Calculated properties

Rh17S15 [Pm-3m, cubic], O(i); revTPSS; binding energy (BE) of one additional O atom -0.04 eV; lattice volume expansion due to a single oxygen interstitial 3.8 Å³; ΔM_tot of the cell on adding one O atom 0.00 Bohr magnetons
Zn3TeSe2 [Cc], Si on Se's site; the study of a defect (r²SCAN+rVV10, along one configuration coordinate); FWHM of the defect emission band at room temperature 0.25 eV; Huang-Rhys factor of the defect 8.2
(100) ZnNb5Sb2 surface [I4/mcm, tetragonal]; DFT-r2SCAN; E_surf 1.70 J/m2
(11-20) IrSc6Sb2 surface [P-62m, hexagonal]; r²SCAN+rVV10; E_surf 1.25 J/m2
clinoenstatite (MgSiO3) [P21/c], interstitial Zn; r²SCAN, against HSE06's band edges; donor CTL below the CB minimum 1.95 eV; acceptor CTL w.r.t. VBM 6.34 eV; energy separation between the deepest defect level and the nearest band edge 1.95 eV
Tl3Pt2 [R-3c, rhombohedral]; DFT-r2SCAN; E_form -0.12 eV/atom
CuNb5 [Cmmm, orthorhombic]; DFT-r2SCAN; shear modulus 47 GPa; Young's modulus E 129 GPa
(10-10) Na2GeTeO6 surface [P-31c, trigonal]; HSE06, as a correction to r²SCAN+rVV10; IP_HSE06 7.88 eV; electron affinity (EA) from the HSE06 hybrid functional 2.69 eV
MnFe3Al4 [Im-3m]; DFT-PBEsol; mean specific surface energy of the Wulff polyhedron 2.049 J/m2; flatness of the equilibrium crystal habit 1; elongation of the equilibrium morphology 1; formation energy at a particle size of 5 nm -0.085 eV/atom
6H-CaAlSi [P63/mmc]; DFT-PBEsol; mean atomic volume 21.6 Å³/atom
NbDyO4 [C2/c, monoclinic]; DFT-r2SCAN; mass density 7.20 g/cc; ΔE vs. competing phases -114 meV per atom
Mn3P2O8 [P2_1/c, monoclinic]; r²SCAN+rVV10; shear modulus 37 GPa; Young's modulus E 99 GPa
stannite SnBeCu2S4; DD-RSH-CAM with spin-orbit coupling; computed excess of the smallest direct bandgap over the fundamental bandgap at the DD-RSH-CAM level 0.00 eV
Y5GeTe4 [I4/m, tetragonal]; r²SCAN+rVV10; bulk modulus B0 67 GPa
LaSb3Te6 [P2_1/m, monoclinic]; r²SCAN+rVV10; mass density 6.10 g/cc; ΔE vs. competing phases 36 meV per atom; cohesive energy Ec 3.28 eV/atom
(010) MnRb2Te2 surface [Ibam, orthorhombic]; DFT-r2SCAN; r²SCAN adsorption energy E_ads of molecularly adsorbed NH3 -0.41 eV
Cu12As4S13 [I-43m]; DFT-r2SCAN (remark: the magnetic order is undecided); maximum local magnetic moment 0.14 Bohr magnetons; magnetisation μ0M 0.04 T; absolute spin polarisation at the Fermi level 55 %; lowest energy among non-FM spin configurations, referenced to FM 4 meV per magnetic atom
(10-10) CrAs surface [P6_3/mmc, hexagonal]; DFT-r2SCAN; r²SCAN adsorption energy E_ads of molecularly adsorbed H2O -1.21 eV
CoW7P16O56 [P-1, triclinic]; r²SCAN+U; bulk modulus B0 59 GPa
HgGd2 [I4/mmm, tetragonal]; DFT-r2SCAN; mean atomic volume 28.6 Å³/atom
Zn2TeSe [R3m, rhombohedral], O(i); r²SCAN+rVV10; binding energy (BE) of one additional O atom 0.34 eV; lattice volume expansion due to a single oxygen interstitial 10.7 Å³; ΔM_tot of the cell on adding one O atom 0.00 Bohr magnetons
GaZnAgS3 [C222_1, orthorhombic]; DFT-HSE06; computed bandgap 2.44 eV
(103) Co2PrGe2 surface [I4/mmm, tetragonal], no spin; DFT-r2SCAN; E_vac − EF 4.00 eV
W2V3O12 [Pbcn, orthorhombic]; r²SCAN+U; maximum local magnetic moment 0.61 Bohr magnetons; magnetisation μ0M 0.13 T; absolute spin polarisation at the Fermi level 100 %; lowest energy among non-FM spin configurations, referenced to FM 9 meV per magnetic atom
(121) RhScO3 surface [Pnma, orthorhombic]; DFT-r2SCAN; ionization energy 5.50 eV
(001) CaRbAs surface [P4/nmm, tetragonal]; DFT-r2SCAN; E_surf 0.20 J/m2
Ti4GeSi7 [P-1, triclinic]; DFT-r2SCAN; mass density 4.42 g/cc; ΔE vs. competing phases 21 meV per atom; cohesive energy Ec 5.13 eV/atom; electronic DOS g(EF) 0.23 per eV per atom
La2Si3O9 [P-1]; DFT-HSE06; computed bandgap 6.18 eV
cubic Lu2Ge2O7; DFT-HSE06; HSE06 frequency of the strongest IR mode 405 cm⁻¹; HSE06 IIR of the most intense line 5604 km/mol per formula unit; total IR intensity per unit volume (HSE06) 74.44 km/mol per Å³; HSE06 intensity of the strongest IR band as a share of the total IR intensity 64 %; frequency of the highest optical mode at Γ calculated with the HSE06 hybrid functional, neglecting LO–TO splitting 790 cm⁻¹
CrNa4O4 [P-1, triclinic]; DFT-r2SCAN; E_form -1.91 eV/atom
Rh2FeTe4 [C2/m, monoclinic]; r²SCAN+rVV10; mass density 7.77 g/cc; ΔE vs. competing phases 157 meV per atom; cohesive energy Ec 4.05 eV/atom; electronic DOS g(EF) 0.46 per eV per atom
V2Mg3O8 [Cmce, orthorhombic], W(V); the study of a defect (r²SCAN, against HSE06's band edges, with one trapped carrier's self-interaction removed); energy of formation of the defect with the Fermi energy at the gap centre, in the growth limit that favours it -0.17 eV